| Crystal | Symmetry | System | Method | Remark | Result |
|---|---|---|---|---|---|
| Ga6S6TeSe2 | C2/m, no. 12 | - | r2SCAN+D3(BJ) | - | near-Fermi-level density of states (DOS, window half-width ≈ 0.4 eV) 0.191 states/eV per atom |
| Mo5Ta7 | Cmmm, no. 65 | hafnium incorporated on the tantalum sublattice (Hf_{Ta}) (next to 8 Ta), 1 out of 14 | HISS | - | near-Fermi-level density of states (DOS, window half-width ≈ 0.4 eV) 0.682 states/eV per atom |
| η2-CuAl | C2/m, no. 12 | mercury incorporated on the aluminum sublattice (Hg_{Al}) (next to 5 Al and 6 Cu), 1 out of 15 | HSE | - | near-Fermi-level density of states (DOS, window half-width ≈ 0.4 eV) 0.165 states/eV per atom |
| Ga23LiGe3 | C2, no. 5 | - | DFT-LDA | - | near-Fermi-level density of states (DOS, window half-width ≈ 0.4 eV) 0.393 states/eV per atom |
| Ni3Pd3Ge2Si | P31m, no. 157 | neutral antisite germanium on the nickel sublattice (Ge_{Ni}), 27 atoms per supercell | r2SCAN+rVV10 | - | near-Fermi-level density of states (DOS, window half-width ≈ 0.4 eV) 0.286 states/eV per atom |
| Co2PdNi | I-4m2 | neutral Co vacancy (site 2 of 2), 32-atom cell | r²SCAN | - | near-Fermi-level density of states (DOS, window half-width ≈ 0.4 eV) 0.860 states/eV per atom; spin polarisation near the Fermi level -69.73 %; total spin magnetic moment of the cell 37.81 Bohr magnetons; maximum site-projected spin moment 2.143 Bohr magnetons |
| La2AgSi3 | Fmmm | Lu substituting for La (next to 4 Ag and 8 Si), 1 in 8 | GGA-PBEsol | - | near-Fermi-level density of states (DOS, window half-width ≈ 0.4 eV) 0.393 states/eV per atom |
| Al3NiRh2 | P2/m, no. 10 | - | MS-PBEl | doubtful: the cells may differ in a second way, such as a distortion that only some of them made, so their differences needn't come from the stated change | near-Fermi-level density of states (DOS, window half-width ≈ 0.4 eV) 0.357 states/eV per atom |
| MnCuO2F2 | Cmmm, no. 65 | - | r²SCAN | - | near-Fermi-level density of states (DOS, window half-width ≈ 0.4 eV) 0.331 states/eV per atom; spin polarisation near the Fermi level 81.80 %; maximum site-projected spin moment 3.097 Bohr magnetons |
| Ti2TaNbC2 | P3m1 | Hf substituting for Ta (site 1 of 2), 12.5% Hf | HSE | - | near-Fermi-level density of states (DOS, window half-width ≈ 0.4 eV) 0.535 states/eV per atom |
| Sc3Rh2Al | P4/mmm | - | TASK | - | near-Fermi-level density of states (DOS, window half-width ≈ 0.4 eV) 0.410 states/eV per atom |
| InCuNi2 | I-4m2, no. 119 | neutral indium monovacancy (V_{In}), 32 atoms per supercell | r2SCAN+rVV10 | doubtful: the average over energy may be far from the value at the Fermi level itself, and can even change the other way | near-Fermi-level density of states (DOS, window half-width ≈ 0.4 eV) 0.885 states/eV per atom |
| La8GeSe7 | I4/mmm, no. 139 | sulfur incorporated on the selenium sublattice (S_{Se}) (site 2 of 2), 1 out of 14 | r²SCAN | - | near-Fermi-level density of states (DOS, window half-width ≈ 0.4 eV) 0.526 states/eV per atom |
| SmCoGe | Pnma | - | r²SCAN | doubtful | near-Fermi-level density of states (DOS, window half-width ≈ 0.4 eV) 1.202 states/eV per atom; spin polarisation near the Fermi level 50.33 %; maximum site-projected spin moment 5.287 Bohr magnetons |
| SnZn6Ag6 | C2/m, no. 12 | - | HSE | - | near-Fermi-level density of states (DOS, window half-width ≈ 0.4 eV) 0.229 states/eV per atom |
| Re3SnS4Te4 | R3m | - | rev-vdW-DF2 | - | near-Fermi-level density of states (DOS, window half-width ≈ 0.4 eV) 0.417 states/eV per atom |